Simulation summary

InGaAlN3 (Cc), ε_[010] = -0.8%, uniaxial by PBE => calculated electronic band gap 1.58 eV
KTaO2S (P4mm) by HSE06@PBE => calculated electronic band gap 3.56 eV
ZrSn4S8Se2 (P3m1) by HSE06@PBE => calculated electronic band gap 1.35 eV
Bi3SbSTe5 (P1), shear strain of +1.5% between the [010] and [100] directions by PBEsol+D3(BJ) => calculated electronic band gap 0.23 eV